1. cluster of 6 Rh atoms on α-cristobalite SiO2(101) terminated by 2.4 OSi(CH3)3 and 2.4 OH groups per square nanometer, lowest-energy structure found, unreacted with the surface: rev-vdW-DF2 (remark: the same calculation in r2SCAN+rVV10 missed its lab check; may include a change of the surface itself; an atom lies within the surface) energy per atom relative to the bulk metal 2.56 eV, binding energy per atom against free atoms (positive if bound) 3.55 eV
2. the gas-phase reaction Ge(OH) → Ge + OH: ωB97M-V//PBE0-D3(BJ) (remark: not checked against measurements) bond dissociation enthalpy at 298 K 404.6 kJ/mol, Gibbs energy of reaction at 298 K and 1 bar 375 kJ/mol, Gibbs energy of reaction at 500 K and 1 bar 354 kJ/mol, Gibbs energy of reaction at 700 K and 1 bar 332 kJ/mol
3. stack of La-doped HfO2/SiO2 on Si(001), interface 4, the lower (001) face of Si against SiO2: DFT (r2SCAN) (remark: one small model of the interface; the same calculation in HSE06 missed its lab check) valence band offset (VBM of Si less that of amorphous SiO2) 3.11 eV, conduction band offset (CBM of amorphous SiO2 less that of Si) 2.50 eV
4. individual Rh adatom on Rh(111) with a 25% monolayer coverage of Cl: transition-state theory on r2SCAN+rVV10 (remark: not checked against measurements; the program warned about an electronic state; the slab's magnetism may be an artefact; the added element's arrangement is assumed; the prefactor is assumed, and may be tenfold off) rate per path of hopping in the easiest direction (25 °C) 36000 s⁻¹, rate per path of hopping in the easiest direction (100 °C) 2.1e+06 s⁻¹, rate per path of hopping in the easiest direction (250 °C) 2.2e+08 s⁻¹, rate per path of hopping in the easiest direction (400 °C) 3.2e+09 s⁻¹
5. loss of one F atom from adsorbed MoOF3 to the Mo(110) surface, leaving MoOF2* and F*, at an oxygen precoverage of 10.7 atoms per nm², 1.12 nm² of surface per periodic cell: RPBE//rev-vdW-DF2 (remark: the layer rearranges into a higher form than its reference, and a lower one may exist; an adsorbed state may be short-lived; the layer has a lower arrangement that the search missed) reverse activation barrier from the separately adsorbed products 1.25 eV
6. reaction 1/2 [RuF5]2(g) + 5/2 HCHO(g) → Ru(s) + 5/2 CO(g) + 5 HF(g): r2SCAN+rVV10//rev-vdW-DF2 (remark: this method missed its lab check, putting depositions too far uphill) electronic reaction energy -1.81 eV, reaction free energy with each gas at 1 bar (200 °C) -4.96 eV, reaction free energy with each gas at 1 bar (300 °C) -5.58 eV, reaction free energy with each gas at 1 bar (400 °C) -6.20 eV
7. bare m-HfO2(001) surface, etch step Cl2(g) → Cl (on 1 Hf and 1 O) + Cl (on 2 Hf) (Cl2 breaking its Cl-Cl bond), simulation cell with a 1.06 nm² cross-section parallel to the surface: rev-vdW-DF2//r2SCAN+rVV10 (remark: not checked against measurements; a barrierless path may exist; a higher saddle may lie on the way; the saddle covers only a later part of the step; the saddle covers only part of the step; the saddle may be that of another motion; the surface is metastable, as it has a lower form) reverse barrier 0.39 eV
8. a 3-atom Pd cluster on graphene, unreacted with the surface: r2SCAN+rVV10 (remark: this method missed its lab check) energy of the heaped or upright form less the flat-lying form 0.24 eV
9. a-InGaZnO4 (cooling rate 3 K/ps), O atom (bonded to 2 In and 2 Zn; 2.80 Å from the defect) at an O vacancy holding one H (charge +1; as H on metal; the missing O was bonded to 2 In and 1 Zn; nearest metals Zn at 2.1 Å, In at 2.1 Å, In at 2.1 Å, Ga at 3.0 Å and Zn at 3.5 Å): DFT (r2SCAN) (remark: not checked against measurements; a learned potential made the glass; without the cell's charged background, about 0.2 eV higher per unit of positive charge; with the core hole its sign may differ) initial-state O 1s binding-energy shift (relative to its element's mean in the defect-free film) 0.39 eV, initial-state O 1s binding-energy shift (relative to the same atom without the defect) 0.04 eV
10. WHCl5 adsorbed on the W(110) surface: r2SCAN+rVV10//rev-vdW-DF2 (remark: the same calculation in rev-vdW-DF2 missed its lab check; a pose with a barely broken bond is lower; some starts fell apart, so it may be short-lived) formation energy (against W(s), HCl(g) and H2(g)) -6.52 eV
11. titanium mononitride (TiN) [Fm-3m], Pd at the N position (Pd_N): PBEsol on r2SCAN geometries (remark: not checked against measurements) solution energy (against bulk Pd and N2) 6.85 eV
12. amorphous oxide with a metal composition of In:Ga:Zn = 1:1:2, O atom (bonded to 1 In, 1 Ga and 2 Zn; 2.89 Å from the defect) at an O vacancy (charge 0; the missing O was bonded to 2 Ga and 1 Zn; nearest metals Ga at 1.4 Å, Ga at 1.4 Å, Zn at 2.1 Å, In at 3.1 Å and Zn at 3.2 Å): HSE06 on r2SCAN geometries (remark: such values missed their lab check; a learned potential made the glass; the sign means little, as η is near 1) quadrupole coupling C_Q of ¹⁷O 2.27 MHz
13. amorphous In-Ga-Zn oxide (In:Ga:Zn = 1:4:1), O atom (bonded to 2 Ga and 1 Zn at 1.83 to 1.90 Å), defect-free, quenched sample 2: DFT (r2SCAN) (remark: such values missed their lab check; a learned potential made the glass) quadrupole coupling C_Q of ¹⁷O 4.80 MHz, field-gradient asymmetry η 0.34
14. Si-doped rutile TiO2 (1 Si replacing Ti in 8 formula units), coherent (001) film at -2% biaxial strain, one C2/m domain, ideal rutile axes chosen so that a ≤ b, 0 K, strain held constant: r2SCAN+rVV10 with PBEsol's Born charges and ε∞ (remark: this method missed its lab check; undoped rutile TiO2 comes out much too soft) lowest principal static permittivity 71.5, middle principal static permittivity 94.9, highest principal static permittivity 104
15. B4 zinc(II) oxide, P at the O position (P_O), -1 charge state, 1 × 10²⁰ defects per cm³, excluding scattering by free carriers, isotropic average: r2SCAN + T-matrix and Boltzmann transport (remark: this method missed its lab check on dopants that give free carriers; the defect's scattering is probably a little low; the change in the bonds probably reaches beyond the atoms calculated) lattice thermal conductivity at 200 K 50.7 W/(m K), lattice thermal conductivity at 400 K 25.3 W/(m K), lattice thermal conductivity at 600 K 16.5 W/(m K)
16. combined attack by HF(aq) and H3O⁺(aq) on the SiON model cluster Si(OSiH3)3-NHSiH3 with rupture of the Si–N bond, 3 extra explicit H2O, [preassociated etchant] = 1 M, associative mechanism: LC-ωPBE-D3(BJ)/SMD//B3LYP-D4 (remark: this method missed its lab check) Gibbs energy of the reactant complex relative to the separated reactants (25 °C) 21.8 kJ/mol, Gibbs energy of the first transition state relative to the separated reactants (Si-F forms and 2 H transfers, 25 °C) 36.7 kJ/mol, Gibbs energy of the intermediate relative to the separated reactants (adduct, 25 °C) -6.5 kJ/mol, Gibbs energy of the second transition state relative to the separated reactants (Si-N breaks, 25 °C) 7.9 kJ/mol, Gibbs energy of the product complex relative to the separated reactants (25 °C) -38.2 kJ/mol